First-principles data

r2SCAN + dilute-defect thermodynamics run on titanium trialuminide (Al₃Ti) [No. 139], vacancy on the Al sublattice (V_{Al}), TiAl3 prototype (D022), site multiplicity 2, site point group 4/mmm (remark: this method missed its lab check on diffusion in compounds; uses lower magnetic states in which it wasn't relaxed) finished: effective (Arrhenius) formation energy at 300 °C (stoichiometric crystal) = 2.38 eV, effective (Arrhenius) formation energy at 300 °C (0.2 at.% excess Al) = 2.71 eV, effective (Arrhenius) formation energy at 300 °C (0.2 at.% excess Ti) = 2.04 eV
RPBE + dilute-defect thermodynamics run on niobium trialuminide (Al₃Nb) [No. 139], antisite Nb on the Al sublattice (Nb_{Al}), D022, mult. 4, site sym. -4m2 (remark: not checked against measurements) finished: effective (Arrhenius) formation energy at 300 °C (stoichiometric crystal) = 2.16 eV, effective (Arrhenius) formation energy at 300 °C (0.2 at.% excess Al) = 4.32 eV, effective (Arrhenius) formation energy at 300 °C (0.2 at.% excess Nb) = 0.54 eV
PBEsol + dilute-defect thermodynamics run on Al₃Zr₄ [No. 191], antisite–interstitial pair (Zr_Al + Al_i), most stable configuration found (remark: not checked against measurements) finished: effective (Arrhenius) formation energy at 300 °C (stoichiometric crystal) = 4.66 eV, effective (Arrhenius) formation energy at 300 °C (0.2 at.% excess Al) = 5.27 eV, effective (Arrhenius) formation energy at 300 °C (0.2 at.% excess Zr) = 4.06 eV
r2SCAN + dilute-defect thermodynamics run on Ru₂Si [No. 62], antisite–interstitial pair (Ru_Si + Si_i), most stable configuration found (remark: not checked against measurements) finished: effective (Arrhenius) formation energy at 300 °C (stoichiometric crystal) = 3.54 eV, effective (Arrhenius) formation energy at 300 °C (0.2 at.% excess Ru) = 3.19 eV, effective (Arrhenius) formation energy at 300 °C (0.2 at.% excess Si) = 3.90 eV